DFT results

PBEsol + Landauer transport gives Mo segregated at the fcc Ir Σ5 (310)[001] symmetric tilt GB (substituting for Ir, 1.07 solute atoms per nm²) (remark: the same calculation in r2SCAN missed its lab check on pure metals' clean boundaries; may not be converged) a segregation-induced change in GB specific resistance of 0.041 fΩ m², an area-normalized resistance of 0.825 fΩ m², a R̄ of 62.9 % and a G/A (Landauer) of 0.7626 ×10¹⁵ S/m². r2SCAN + Landauer transport predicts that O at the Σ9 (221)[1-10] symmetric tilt grain boundary in bcc Mo (interstitial, 3.36 solute atoms per nm²) (remark: this method missed its lab check on pure metals' clean boundaries; may not be converged) has a segregation-induced change in GB specific resistance of 0.208 fΩ m², an area-normalized resistance of 1.10 fΩ m², a R̄ of 56.9 % and a G/A (Landauer) of 0.5163 ×10¹⁵ S/m². LAK + Landauer transport predicts that Al segregated at the fcc Cu Σ5 (210)[001] symmetric tilt GB (substituting for Cu, 1.17 solute atoms per nm²) (remark: the same calculation in r2SCAN missed its lab check on pure metals' clean boundaries; may not be converged) has a segregation-induced change in GB specific resistance of -0.009 fΩ m², an area-normalized resistance of 0.136 fΩ m², a R̄ of 13.6 % and a G/A (Landauer) of 0.9971 ×10¹⁵ S/m². PBEsol + Landauer transport predicts that the N impurity in the coherent twin boundary (Σ3 [1-10](111) symmetric tilt) of FCC Rh (interstitial, 1.33 solute atoms per nm²) (remark: the same calculation in r2SCAN missed its lab check on pure metals' clean boundaries; the solute hardly binds there; the solute's site lies off the boundary plane; may not be converged) has a segregation-induced change in GB specific resistance of 0.0427 fΩ m², an area-normalized resistance of 0.121 fΩ m², a R̄ of 21.0 % and a G/A (Landauer) of 1.740 ×10¹⁵ S/m². LAK + Landauer transport gives carbon incorporated interstitially at the asymmetric Σ75 (3 -4 0)/(2 -11 10) interface between CsCl-type NiAl grains misoriented by 52.2° (site ranked 2 of 108 from the most stable by a learned potential, 0.81 solute atoms per nm²) (remark: the same calculation in r2SCAN missed its lab check on pure metals' clean boundaries; may depend on the cell's size; may not be converged) a segregation-induced change in GB specific resistance of 0.069 fΩ m², an area-normalized resistance of 0.847 fΩ m², a mean electron reflectance with the (3 -4 0) grain as the incident side of 46.3 %, a mean electron reflectance with the (2 -11 10) grain as the incident side of 46.9 % and a G/A (Landauer) of 0.5500 ×10¹⁵ S/m². LDA + Landauer transport predicts that the CsCl-type RuAl Σ3 (111)[1-10] symmetric tilt boundary with Mn replacing Ru (1.62 solute atoms per nm²) (remark: the same calculation in r2SCAN missed its lab check on pure metals' clean boundaries; what a magnetic solute adds depends strongly on the functional; may not be converged) has a segregation-induced change in GB specific resistance of 0.020 fΩ m², an area-normalized resistance of 1.50 fΩ m², a R̄ of 67.6 % and a G/A (Landauer) of 0.4498 ×10¹⁵ S/m². LAK + Landauer transport gives B at the symmetric (10-13)[1-210] tilt GB in Ru (hcp) (interstitial, 2.25 solute atoms per nm²) (remark: the same calculation in r2SCAN missed its lab check on pure metals' clean boundaries; may not be converged) a segregation-induced change in GB specific resistance of 0.034 fΩ m², an area-normalized resistance of 0.353 fΩ m², a R̄ of 38.4 % and a G/A (Landauer) of 1.087 ×10¹⁵ S/m². LAK + Landauer transport gives Zn substituting for Si at the Σ11 (113)[1-10] symmetric tilt grain boundary in fluorite CoSi2 (2.13 solute atoms per nm²) (remark: the same calculation in r2SCAN missed its lab check on pure metals' clean boundaries; may not be converged) a segregation-induced change in GB specific resistance of -0.71 fΩ m², an area-normalized resistance of 1.35 fΩ m², a R̄ of 51.8 % and a G/A (Landauer) of 0.3838 ×10¹⁵ S/m². LAK + Landauer transport gives interstitial N at the (211) twin boundary in θ-CuAl2 (1.36 solute atoms per nm²) (remark: the same calculation in r2SCAN missed its lab check on pure metals' clean boundaries; may include another fault beside the boundary; may not be converged) a segregation-induced change in GB specific resistance of 0.052 fΩ m², an area-normalized resistance of 1.00 fΩ m², a R̄ of 48.3 % and a G/A (Landauer) of 0.4827 ×10¹⁵ S/m². r2SCAN + Landauer transport predicts that chlorine substituted for silicon at the (101) twin boundary in MnP-structured NiSi (0.99 solute atoms per nm²) (remark: this method missed its lab check on pure metals' clean boundaries; a lower structure may exist; may not be converged) has a segregation-induced change in GB specific resistance of 0.43 fΩ m², an area-normalized resistance of 2.11 fΩ m², a R̄ of 56.8 % and a G/A (Landauer) of 0.2694 ×10¹⁵ S/m².